Within Boltzmann equation in the hybrid HSE06, Cu2GeO3 (C2/m) (temperature: 300) is found to have a direction-averaged lattice thermal conductivity κ_lat at 300 K from the HSE06 phonon BTE of 11.00 W/mK, a LTC in the most thermally resistive direction at 300 K from the phonon Boltzmann equation at the HSE06 level of 5.71 W/mK, a κ_ph anisotropy ratio (max/min, 300 K, HSE06-BTE) of 2.88, an average phonon broadening relative to mode frequency at 300 K from the BTE with the HSE06 hybrid functional of 1.75 % and a fractional contribution of the wave-like channel to κ_ph at T = 300 K (BTE, HSE06 force constants) of 2.58 %.
Ge4Mo3N9 (P63/mmc) was studied in r2SCAN, from the optical spectrum, where its plasma frequency of the Drude term equals 2.11 eV.
Within DFT (r2SCAN), the (100) DyScS3 surface (Pnma) is found to have a specific surface energy of 0.86 J/m^2.
PtVO4 (C2/m) (temperature: 300) was studied in Boltzmann equation in the hybrid HSE06, where its mean fractional phonon linewidth ⟨Γ/ω⟩ at T = 300 K from HSE06 equals 1.1 % and its fractional contribution of the wave-like channel to κ_ph at T = 300 K (BTE, HSE06 force constants) equals 0.66 %.